Computed values

## CCHCHC(C)CHC_ads on ruthenium (0001)
rev-vdW-DF2 results
shortest bond from adsorbate C to surface Ru: 2.00 Å
longest C-C bond length within the adsorbate: 1.50 Å